First-principles data

TiGe2O6 [P42/mnm, #136], (211) surface plane
functional: r2SCAN meta-GGA
surface energy: 1.03 J/m²

B19 MoPt, (011) surface plane
functional: r2SCAN meta-GGA
surface energy: 2.61 J/m²

Mg2Mn(PO4)2 [P21/c], (011) surface
functional: r2SCAN+U
surface energy: 0.73 J/m²

neodymium platinum silicide Nd2Pt8Si [Amm2, #38], (160) surface plane
functional: r2SCAN meta-GGA
surface energy: 1.64 J/m²

Y5Ga3 [P63/mcm], (10-10) surface
functional: r2SCAN meta-GGA
surface energy: 1.14 J/m²

Mg2Te3O8 [C2/c, #15], (110) surface plane
functional: r2SCAN meta-GGA
surface energy: 0.47 J/m²

calcium cadmium manganese oxide Ca6CdMnO8 [P4/mmm, #123], (001) surface plane
functional: r2SCAN+U
surface energy: 0.74 J/m²

ordered CuInTe1.5S0.5 [C2, #5], (210) surface plane
functional: r2SCAN+rVV10
surface energy: 0.53 J/m²

rock-salt InAs [Fm-3m], (100) surface
functional: r2SCAN meta-GGA
surface energy: 0.42 J/m²
experiment: InAs (F-43m): surface energy = 0.43 J/m² (single crystal, (110) face, indentation)

ordered Hg0.5Cd0.5Se0.5S0.5 [I212121, #24], (001) surface plane
functional: r2SCAN meta-GGA
remark: may be polar
surface energy: 1.04 J/m²

rubidium zirconium telluride Rb4ZrTe4 [P42/nmc, #137], (110) surface plane
functional: r2SCAN meta-GGA
surface energy: 0.10 J/m²

lutetium selenide Lu2Se [P63/mmc, #194], (10-10) surface plane
functional: r2SCAN+rVV10
surface energy: 1.07 J/m²

Th2Tl3 intermetallic [P4/m, #83], (210) surface plane
functional: r2SCAN meta-GGA
surface energy: 0.91 J/m²

Fe10Al6B [P-31m], (10-12) surface
functional: r2SCAN meta-GGA
surface energy: 2.00 J/m²

Li3YIn4 [Im-3m], (211) surface
functional: r2SCAN+rVV10
surface energy: 0.88 J/m²

strontium tungsten oxide Sr3W2O9 [C2/c, #15], (111) surface plane
functional: r2SCAN meta-GGA
surface energy: 0.73 J/m²

YAu6Si2 [P4/mmm], (113) surface
functional: r2SCAN meta-GGA
surface energy: 0.97 J/m²

iron aluminum silicide Fe3AlSi2 [P4/mmm, #123], (110) surface plane, NM calculation
functional: r2SCAN meta-GGA
surface energy: 2.45 J/m²

defect chalcopyrite cadmium gallium telluride, (101) surface plane
functional: r2SCAN+rVV10
remark: may be polar
surface energy: 0.54 J/m²

zirconium manganese silicide ZrMnSi2 [Immm, #71], (001) surface plane
functional: r2SCAN meta-GGA
surface energy: 1.98 J/m²

Sc3SbTe2 [Immm, #71], (105) surface plane
functional: r2SCAN meta-GGA
surface energy: 0.54 J/m²

gallium vanadium oxide Ga3VO7 [R3m, #160], (13-41) surface plane
functional: r2SCAN meta-GGA
surface energy: 1.04 J/m²

neodymium indium sulfide Nd3InS6 [Pnnm, #58], (100) surface plane
functional: r2SCAN+rVV10
remark: may be polar
surface energy: 1.13 J/m²

Ag2HgSiSe2S2 [Pmn21], (010) surface
functional: r2SCAN meta-GGA
surface energy: 0.20 J/m²